TiNbCN(110) surface (C2/m, no. 12), 7.8 Å thick film by DFT-HSE06 (remark: doubtful: it includes the strain energy of another functional's geometry) => surface energy 2.33 J/m²
TaPd (P4/mmm), (110) surface, 9.8 Å film by HISS (remark: doubtful: it includes the strain energy of another functional's geometry) => surface energy 2.55 J/m²
Ta-Cu-Al compound TaCu2Al (P4/mmm, no. 123), (110) surface plane, 6.1 Å thick film by DFT-HSE06 (remark: doubtful: it includes the strain energy of another functional's geometry) => surface energy 1.96 J/m²
La-Pd-Cu-In compound La3Pd2CuIn3 (P-62m, no. 189), (10-10) surface plane, 19.7 Å thick film by SG4 (remark: doubtful: it includes the strain energy of another functional's geometry) => surface energy 1.24 J/m²